Compound & Space group & Theory & Calculated band gap [eV] & observed \\
\hline
ordered Mg$_{0.25}$Cd$_{0.5}$Zn$_{0.25}$Te & I-4, No. 82 & HSE06@PBE & 2.14 & - \\
RuIr intermetallic & P-6m2, No. 187 & DFT-PBEsol & 0.00 & - \\
zincblende Si$_{0.5}$Ge$_{0.5}$ & F-43m, No. 216 & HSE06@PBE & 1.11 & Si0.5Ge0.5 (alloy, amorphous): optical gap 1.45 eV (film, hydrogenated a-Si,Ge:H, about 50 at.% Ge, glow discharge, Tauc plot) \\
NaCl-type lutetium nitride & - & hybrid DFT (HSE06) & 1.15 & band gap 1.55 eV (rock-salt) \\